Calculated properties

With r2SCAN meta-GGA, we obtain for Ti4Fe3Pd4Sn4 (space group P-43m) a volume of 16.5 Å³ per atom.
With r2SCAN meta-GGA, we obtain for tetragonal MnRuCu3As (space group P4/nmm) a density of 8.95 g/cm³, an energy above competing phases of 158 meV/atom, a cohesive energy of 4.05 eV/atom and a states at Fermi level of 0.27 per eV per atom.
With r2SCAN+rVV10, we obtain for a (2 1 0)-oriented surface of tetragonal Hg2TeI2 (space group I-42d) a surface energy of 0.12 J/m².
With r2SCAN meta-GGA, we obtain for tetragonal MnFe (space group P4/mmm) a formation energy of 0.06 eV per atom.
With PBEsol+DMFT at 600 K, paramagnetic, we obtain for tetragonal Ba2V2O5 (space group P4/mmm) a mass enhancement by DMFT of 3.53, an electronic heat capacity coefficient γ by DMFT, per formula unit of 47.3 mJ/(mol K²), a largest instantaneous local moment along one axis by DMFT of 2.04 μB, a paramagnet's largest lasting local moment along one axis by DMFT of 1.52 μB and a paramagnet's gap by DMFT of 0.0 eV.
Calculations on orthorhombic BaCaSi (space group Pnma) with r2SCAN meta-GGA yield a formation energy of -0.54 eV per atom.
With r2SCAN meta-GGA, we obtain for monoclinic BaGa3SbO5 (space group C2) a magnetic moment of 0.00 μB per atom.
Calculations on orthorhombic Ce2Co3P2N2 (space group Cmcm) with r2SCAN+rVV10 yield a density of 7.57 g/cm³, an energy above competing phases of 53 meV/atom, a cohesive energy of 5.61 eV/atom and a states at Fermi level of 0.83 per eV per atom.
Calculations on hexagonal Sb4As2Te3 (space group P-6m2) with r2SCAN+rVV10 yield a volume of 31.9 Å³ per atom.
Calculations on monoclinic Be23Si5N22 (space group Pm) with r2SCAN meta-GGA yield a bulk modulus of 228 GPa.
With r2SCAN meta-GGA, we obtain for orthorhombic ScNiGa (space group Pnma) a magnetic moment of 0.00 μB per atom.
With r2SCAN meta-GGA, we obtain for cubic Ti3MoMn4 (space group Im-3m) a largest atomic moment of 0.96 μB, a magnetisation of 0.15 T and a size of the spin polarisation at Fermi level of 60 %.
Calculations on NaHgBi (space group Pnma) with r2SCAN+rVV10 yield a density of 8.37 g/cm³, an energy above competing phases of 46 meV/atom, a cohesive energy of 1.70 eV/atom and a states at Fermi level of 0.18 per eV per atom.
Calculations on orthorhombic Sc3Pt4In (space group Pmma) with r2SCAN meta-GGA yield a formation energy of -1.16 eV per atom.
Calculations on monoclinic Mo4Te3 (space group P2_1/m) with r2SCAN+rVV10 yield a density of 7.28 g/cm³, an energy above competing phases of 65 meV/atom, a cohesive energy of 4.66 eV/atom and a states at Fermi level of 0.42 per eV per atom.
With r2SCAN+rVV10, we obtain for Pt2F7 (space group C2/c) a volume of 13.3 Å³ per atom.
With r2SCAN+rVV10, we obtain for Sn5Te4 (space group P4/nmm) a formation energy of -0.23 eV per atom.
Calculations on hexagonal KBa2RuNb2O9 (space group P6_3/mmc) with r2SCAN meta-GGA yield a shear modulus of 93 GPa and a Young's modulus of 235 GPa.
With r2SCAN meta-GGA, we obtain for orthorhombic TiCrB3 (space group Cmcm) (non-spin-polarized) a bulk modulus of 283 GPa.
With r2SCAN meta-GGA, we obtain for Cu3NbO4 (space group P-1) a density of 5.49 g/cm³, an energy above competing phases of 36 meV/atom and a cohesive energy of 5.20 eV/atom.
With r2SCAN+rVV10, we obtain for Sc2Si2N4Se (space group Pbca) a magnetic moment of 0.00 μB per atom.
With r2SCAN+rVV10, we obtain for rhombohedral TlNdTe2 (space group R-3m) (remark: 4f moments left out) a magnetic moment of 0.00 μB per atom.
Calculations on cubic Li6MgI8 (space group Fm-3m) with r2SCAN meta-GGA yield a volume of 29.1 Å³ per atom.
With r2SCAN meta-GGA, we obtain for a (12-32)-oriented surface of rhombohedral Hf3Ta3Bi2 (space group R32) a surface energy of 1.34 J/m².